Simulation summary

We ran PET-OMAD-S (machine-learned potential) on MgCdSSe (Cm) and found that its enthalpy of formation is -0.95 eV atom⁻¹. We ran DFT (PBEsol) on intermetallic Ba₃SrPt₃ (R-3) and found that its enthalpy of formation is -0.63 eV atom⁻¹. When AlGa3Ti2O10 (Cm) is calculated with r2SCAN meta-GGA, the enthalpy of formation is -2.74 eV atom⁻¹. We ran r2SCAN meta-GGA on the indium niobium oxide InNbO₄ (C2/m) and found that its enthalpy of formation is -2.47 eV atom⁻¹. When intermetallic Co₃Ru₃Ni₂Cu₆ (Amm2) is calculated with DFT (PBEsol), the enthalpy of formation is 0.15 eV atom⁻¹. We ran DFT (PBEsol) on intermetallic Ir₂Co₅ (R-3m) and found that its enthalpy of formation is 0.09 eV atom⁻¹. When a sheet of ScBi4SbTe9 (Cm) (1 layer) is calculated with SevenNet-l3i5+D3(BJ) (machine-learned potential), the enthalpy of formation is -0.29 eV atom⁻¹. We ran r2SCAN meta-GGA on the magnesium nickel cobalt antimonide Mg₂NiCoSb₂ (Ibam) and found that its enthalpy of formation is -0.31 eV atom⁻¹. We ran r2SCAN meta-GGA on the bismuth niobium oxide BiNbO₄ (Cmc2₁) and found that its enthalpy of formation is -2.28 eV atom⁻¹. We ran r²SCAN+SOC on the molybdenum carbide Mo₂C (Pnnm) (remark: doubtful: it includes the strain energy of another functional's geometry) and found that its enthalpy of formation is -0.17 eV atom⁻¹. Experiment gives Mo2C (β, hexagonal, P63/mmc) a formation enthalpy of -46 kJ/mol, or -0.159 eV/atom (298 K). We ran LDA+SOC on intermetallic LaRh₃In₄ (Im-3m) (remark: doubtful: it includes the strain energy of another functional's geometry) and found that its enthalpy of formation is 0.08 eV atom⁻¹. When intermetallic Fe₂NiGa (P4/mmm) is calculated with r2SCAN meta-GGA, the enthalpy of formation is -0.17 eV atom⁻¹. We ran PET-OMat-S (machine-learned potential) on K₂Mg₂CuAgSe₄ (P-1) and found that its enthalpy of formation is -0.93 eV atom⁻¹. We ran DFT (PBEsol) on the titanium tantalum niobium germanide Ti₃TaNb₂Ge₄ (Amm2) and found that its enthalpy of formation is -0.64 eV atom⁻¹. When CoNi3 (Imm2) is calculated with DFT-LDA (remark: doubtful: it includes the strain energy of another functional's geometry), the enthalpy of formation is 0.03 eV atom⁻¹. When the titanium indium nitride Ti₆In₂N (Fm-3m) is calculated with HSE06 hybrid DFT (remark: doubtful: it includes the strain energy of another functional's geometry), the enthalpy of formation is -0.56 eV atom⁻¹.